fluorite-type cobalt disilicide (#225), neutral Co self-interstitial, 24-atom simulation cell, Si-rich chemical potentials by BLYP (remark: doubtful: it includes the strain energy of another functional's geometry) => E_f 1.3 eV
TaNbC2 (#123), neutral C vacancy (next to 2 Nb and 4 Ta), vs. pure elements, 32 atoms/cell by SevenNet-0 (machine-learned potential) => E_f 0.5 eV
scandium orthoniobate (ScNbO4) (#4), neutral O self-interstitial, vs. pure elements, 24 atoms/cell by r²SCAN (remark: doubtful: it includes the strain energy of another functional's geometry) => E_f 0.2 eV
NbRu2Al (#225), neutral Nb antisite on the Al site, vs. pure elements, 32 atoms/cell by LDA => E_f 1.8 eV
Ga7Te10 (R32), neutral Te vacancy (site 2 of 5), 34-atom cell, Te-rich by r²SCAN => E_f 1.2 eV
HfZrGe2O8 (#82), neutral Ge vacancy (site 1 of 2), vs. pure elements, 24 atoms/cell by vdW-DF-C09 (remark: doubtful: it includes the strain energy of another functional's geometry) => E_f 10.8 eV
sodium sulfhydrate (NaHS) (#11), neutral H self-interstitial, vs. pure elements, 36 atoms/cell by LDA (remark: doubtful: it includes the strain energy of another functional's geometry) => E_f 1.7 eV
PdPtGe (P1), neutral Pt vacancy (site 1 of 3), 27-atom cell, from the pure elements by PET-OMat-S (machine-learned potential) => E_f 0.6 eV
LaGa2 (#191), neutral interstitial O atom, 24-atom simulation cell, Ga-rich chemical potentials by r2SCAN+D4 (remark: doubtful: it includes the strain energy of another functional's geometry) => E_f -3.8 eV
CaZrO3 (P3m1), neutral Zr vacancy, under +2% of biaxial strain in the (0001) plane (on the ordered crystal's own axes), 30-atom cell, from the pure elements by vdW-DF (remark: doubtful: it includes the strain energy of another functional's geometry) => E_f 12.5 eV
GaAlNP (#25), neutral Ga antisite on the P site, vs. pure elements, 32 atoms/cell by PBEsol => E_f 2.3 eV
GaAl7As8 (#12), neutral Al self-interstitial, vs. pure elements, 32 atoms/cell by SevenNet-0 (machine-learned potential) => E_f 1.1 eV